{"formula": "wurtzite Al0.75Sc0.25N with Gd on 16.7% of the cation sites", "case": "stress-free, one quasi-random Al28Sc12Gd8N48 cell, uniform polarization reversal through the layered hexagonal structure", "xc": "GGA-PBEsol", "½ΔP on switching, c-axis component [μC/cm2]": 100.7}
{"formula": "low-density a-InGaZnO4 model with ρ = 5.53 g·cm⁻³", "case": "O atom (neighbours Zn at 1.96 Å (which has 4 O), In at 2.10 Å (4 O), In at 2.28 Å (5 O), In at 2.33 Å (5 O); 2.72 Å from the defect) at an O vacancy (charge +1; the missing O was bonded to 4 In; nearest metals In at 2.2 Å, In at 2.3 Å, In at 2.5 Å, In at 2.5 Å and Ga at 3.5 Å)", "xc": "LAK on r²SCAN geometries", "remark": "not checked against measurements; a learned potential made the glass; this form is never the stable one in HSE06", "A_iso(¹⁷O) [MHz]": -58.4, "principal value of A(¹⁷O) with the smallest magnitude [MHz]": -48.8, "principal value of A(¹⁷O) with the second-largest magnitude [MHz]": -49.1, "¹⁷O hyperfine principal value (largest in magnitude) [MHz]": -77.2}
{"formula": "free pair of neutral indium and bismuth atoms", "case": "ΔE = E_pair − ΣE_atom, lowest electronic state identified", "xc": "scalar-relativistic r²SCAN", "remark": "not checked against measurements", "V(r = 0.9 Å) [eV]": 561.6, "V(r = 1 Å) [eV]": 357.5, "V(r = 1.1 Å) [eV]": 228.2}
{"formula": "one Hf atom filling a single Ru vacancy 1.3 Å beneath the Al-terminated (100) facet of RuAl", "xc": "rev-vdW-DF2", "remark": "this method missed its lab check on pure metals", "substitutional formation energy E_form (Hf supplied by solid hafnium, Ru removed to solid ruthenium) [eV]": 1.11, "segregation energy ΔE_seg referenced to a like site 4.3 Å beneath the surface (negative values favour this site) [eV]": 1.01}
{"formula": "amorphous mixed oxide of indium, gallium and zinc in the atomic proportions 4:1:1", "case": "O atom (neighbours In at 2.10 Å (which has 5 O), Zn at 2.15 Å (4 O), In at 2.15 Å (5 O), In at 2.19 Å (6 O); 2.65 Å from the defect) at an O vacancy holding one H (charge +1; as H on metal; the missing O was bonded to 3 In and 1 Ga; nearest metals In at 2.2 Å, In at 2.3 Å, Zn at 2.8 Å, In at 2.8 Å and Ga at 3.3 Å)", "xc": "LAK ΔSCF on r²SCAN geometries", "remark": "not checked against measurements; a learned potential made the glass; without the cell's charged background, about 0.2 eV higher per unit of positive charge", "ΔEB(O 1s) with respect to the pristine-film O average [eV]": -0.11}
{"formula": "SiC", "sg": "P63mc", "case": "Ga on Si's site at the Si core of the basal 90° Shockley partial, 4H polytype, Burgers vector 1/3⟨1-100⟩, line along ⟨11-20⟩, glide plane (0001), core structure: glide set, with the double-period reconstruction, one defect per 12.3 Å of line", "xc": "r2SCAN meta-GGA", "remark": "this method missed its lab check in Si", "defect–dislocation binding energy at EF = EV + 0.48 eV, positive for attraction [eV]": 1.52, "defect–dislocation binding energy at EF = EV + 2.4 eV, positive for attraction [eV]": 0.54}
{"formula": "W at the hcp Ru Σ7(0001) twist boundary", "case": "Ru-site substitution, solute areal density 0.75 nm⁻²", "xc": "r2SCAN meta-GGA", "nearest-neighbour W–Ru spacing (minimum) [Å]": 2.66, "net atomic charge of the W solute from Bader analysis [e]": 0.85, "change in grain boundary normal expansion with respect to the clean boundary [Å]": 0.01}
{"formula": "the gas-phase reaction Mo(CO)5 + Si(NH2)4 → MoH(NHSi(NH2)3)(CO)5", "case": "second reactant: a molecular model of an amino group; surface modeled: silicon nitride", "xc": "transition-state theory with Eckart tunneling on PBE0-D3(BJ)//ωB97X-D3(BJ)", "remark": "not checked against measurements; the pair has a much lower bound form, so the molecule may stay on the site instead", "decadic logarithm of the reaction rate constant in cm³ per molecule per second at 100 °C in the high-pressure limit": -28.1, "decadic logarithm of the reaction rate constant in cm³ per molecule per second at 200 °C in the high-pressure limit": -25.3, "decadic logarithm of the reaction rate constant in cm³ per molecule per second at 300 °C in the high-pressure limit": -23.4, "decadic logarithm of the reaction rate constant in cm³ per molecule per second at 400 °C in the high-pressure limit": -22.1}
{"formula": "chlorine-terminated Si(001)-2×1 surface", "case": "neutral Al atom on Si's site, A = 2.36 nm² per surface cell", "xc": "HSE06-D3(BJ)//r²SCAN+rVV10", "remark": "r2SCAN+rVV10 missed its lab check; its electronic state is in doubt", "segregation energy from the ninth to the sixth atomic layer, negative if favourable [eV]": -0.02, "segregation energy from the ninth atomic layer to the top atomic layer, with that site's Cl gone to the gas as ½ Cl2 (negative if favourable) [eV]": 1.29}
{"formula": "gaseous AlH2(hfac)", "case": "hfac: hexafluoroacetylacetonate", "xc": "PBE0-D3(BJ)", "central Al to ligand H bond distance [Å]": 1.576, "central Al to ligand O bond distance [Å]": 1.863, "q_IAO(Al) of the central atom [e]": 0.94, "Bader charge on the central Al [e]": 2.37}
{"formula": "SiO2/Si(111) (model 2)", "case": "Si dangling bond (backed by three Si, a centre of the Pb family) near the interface, 1.6 Å into the Si from interface 1, Fermi level at the VBM of Si, against H2 molecules", "xc": "HISS", "remark": "one site in one model; not checked against measurements", "formation energy of the charge state +1 defect from the hydrogen-passivated site [eV]": 1.10, "formation energy of the charge state 0 defect from the hydrogen-passivated site [eV]": 1.26, "formation energy of the charge state -1 defect from the hydrogen-passivated site [eV]": 2.54}
{"formula": "amorphous Si2N2O slab bearing NH2 (1.7 nm⁻²), OH (3.4 nm⁻²) and NH (3.4 nm⁻²)", "case": "inhibitor layer of butanethiol (bound by BuSH + NH2* → C4H9S* + NH3), A = 1.18 nm² per cell", "xc": "HSE06-D3(BJ)//r²SCAN+rVV10", "remark": "r2SCAN+rVV10 missed its lab check on layers' densities and losses; another form might fill its gaps; one patch of a glass that a learned potential made; the slab has a lower form; this layer may not form", "θ_sat, until sites run out or further molecules gain over 0.6 eV less than the first [molecules per nm²]": 1.7}
{"formula": "a single Ru adatom on Pd(100)", "xc": "GGA-PBEsol", "shortest interatomic distance to Pd at the top of the lowest hopping barrier [Å]": 2.35, "hTS of the easiest hop (zero at the clean surface's outermost atom) [Å]": 1.69, "Bader charge at the saddle point of the lowest-barrier hop [e]": 0.32, "adatom local spin magnetic moment, magnitude, by Hirshfeld analysis at the saddle of the minimum-barrier hop [μB]": 2.69}
{"formula": "interstitial H near the interface of orthorhombic Hf0.5Zr0.5O2(100) on amorphous SiO2", "case": "2.7 Å into the amorphous SiO2 from interface 2, bonded to 1 O at charge +1, bonded to 1 Si + 1 Zr at charge -1", "xc": "HSE06 hybrid DFT", "remark": "one site in one model; its depth differs with its charge; this method missed its lab check", "Et − EV (+1/-1, o-Hf0.5Zr0.5O2) [eV]": 4.52, "transition level below conduction band of orthorhombic Hf0.5Zr0.5O2 (+1/-1) [eV]": 1.05, "(+1/-1) charge transition level above the a-SiO2 VBM [eV]": 5.04, "energy from the +1/-1 transition level up to the amorphous SiO2 CBM [eV]": 2.44}
{"formula": "gas-phase dissociative electron attachment e⁻ + CoCp(N2) → CoCp⁻ + N2", "xc": "B2GP-PLYP-D3(BJ)//ωB97X-D3(BJ)", "remark": "not checked against measurements; a structure keeps a stray imaginary mode", "0 K thermochemical threshold energy [eV]": 0.42}
{"formula": "AlCl2 adsorbed on Al/Ni-terminated NiAl(110)", "xc": "r²SCAN+rVV10//rev-vdW-DF2", "remark": "the same calculation in rev-vdW-DF2 missed its lab check", "formation energy relative to Al(s), HCl(g) and H2(g) [eV]": -3.62}